Simulation summary

Pt at the Σ9 (221)[1-10] symmetric tilt grain boundary in bcc Mo, substituting on the most compressed Mo site, one solute atom per 0.89 nm² by r²SCAN (remark: this method missed its lab check) => solute binding energy relative to a substitutional site in bulk Mo, negative if bound -1.69 eV